compound & measured & functional & remark & result \\
\hline
Tb on GaAs(001) & Tb on GaAs: Schottky barrier for electrons 0.75 eV (film, 1e+16 carriers per cm³, MOCVD-grown GaAs, metal deposited in UHV, I-V) & r2SCAN with HSE06 band edges & this method failed a lab check: a barrier's change between two contacts on one III–V crystal; this method failed a lab check: a barrier's change between two nitrides or other such compounds on Si or Ge; 4f levels left out & n-type barrier height 0.09 eV; p-type barrier height 1.14 eV \\
TiN(001) on ZrO2(210) (polar orthorhombic hafnia structure) & TiN on ZrO2: Schottky barrier for electrons 2 eV (film, in ZrO2/SrO/ZrO2 capacitor stack, approximate, internal photoemission) & r2SCAN+rVV10 with HSE06 band edges & - & n-type barrier height 1.24 eV \\
crystalline NbRu/amorphous HfO$_{2}$, with 2 interfacial O atoms per nm² & - & DFT-r2SCAN & a learned potential made the glass & separated-electrode WF 4.512 eV; unrelaxed W$_{sep}$ 3.067 J/m^2 \\
Ga$_{2}$AsP(100) [P$\bar{4}$m2] [zincblende (110)] with a LaBi(100) [Fm$\bar{3}$m] overlayer & - & r2SCAN+rVV10 & - & shortest interatomic distance across the interface 2.64 Å; interface dipole Δ -0.82 eV \\
TiGe$_{2}$ contact on β-Ga$_{2}$O$_{3}$(001) & - & r2SCAN with HSE06 band edges & this method failed its lab check & n-type barrier height 0.05 eV; p-type barrier height 4.13 eV \\
crystalline W3TaN4 on amorphous HfO2 & - & r2SCAN with HSE06 band edges & a learned potential made the glass; doubtful & p-type barrier height 3.216 eV \\
TaSi$_{2}$ contact on Si(110), with Pd segregation & - & r2SCAN with HSE06 band edges & this method failed its lab check & n-type barrier height 0.63 eV; p-type barrier height 0.48 eV \\
Sc$_{4}$C$_{3}$(110) [I$\bar{4}$3d] with a ScPt$_{3}$(110) [Pm$\bar{3}$m] overlayer & - & r2SCAN+rVV10 & - & shortest interatomic distance across the interface 1.99 Å; interface dipole Δ 1.38 eV \\
Ca$_{2}$Sn(100) [Pnma] with a TmTl(111) [Pm$\bar{3}$m] overlayer & - & r2SCAN+rVV10 & this method failed a lab check: work of separation & work per unit area to separate the interface into two free surfaces 1.64 J/m^2 \\
MnO(100) [Fm$\bar{3}$m] with a K$_{3}$Bi(10$\bar{1}$1) [P6$_{3}$/mmc] overlayer & - & r2SCAN+rVV10 & - & work per unit area to separate the interface into two free surfaces 0.45 J/m^2; shortest interatomic distance across the interface 2.64 Å; interface dipole Δ -1.19 eV \\
TiN(001) on NbB(111) (CrB structure) & - & r2SCAN+rVV10 & - & reversible work per unit area to separate the interface into two free surfaces 2.32 J/m^2; effective work of adhesion min(W$_{sep}$, 2γ_metal) 2.32 J/m^2; contact angle θ 72 degrees; interfacial separation 2.14 Å \\
ZrO$_{2}$(100) [P4$_{2}$/nmc] with a MgF$_{2}$(110) [P4$_{2}$/mnm] overlayer & - & r2SCAN+rVV10 & - & work per unit area to separate the interface into two free surfaces 0.80 J/m^2; shortest interatomic distance across the interface 2.03 Å; interface dipole Δ 1.77 eV \\
InSb(110) [F$\bar{4}$3m]/InGaSb$_{2}$(100) [P$\bar{4}$m2] [zincblende (110)] heterointerface, fit 3 & - & r2SCAN+rVV10 & this method missed its lab check & VBM of the film relative to the substrate -0.07 eV; CBM of the film relative to the substrate -0.04 eV \\
Nb$_{2}$O$_{5}$(001) [C2/c] with a TaSi$_{2}$(10$\bar{1}$0) [P6$_{4}$22] overlayer & - & r2SCAN+rVV10 & this method failed a lab check: work of separation & work per unit area to separate the interface into two free surfaces 1.84 J/m^2 \\
ScAuSn(100) [F$\bar{4}$3m] with an Ag$_{2}$SiS$_{3}$(001) [P2$_{1}$/c] overlayer & - & r2SCAN+rVV10 & - & work per unit area to separate the interface into two free surfaces 1.46 J/m^2; shortest interatomic distance across the interface 2.66 Å; interface dipole Δ -0.10 eV \\
TiSi(001) [Pnma] contact to CdTe(110) [F$\bar{4}$3m] & - & r2SCAN+rVV10 with HSE06 band edges & this method failed a lab check: a barrier's change between two metals on one substrate & n-type barrier height 0.48 eV; p-type barrier height 0.81 eV \\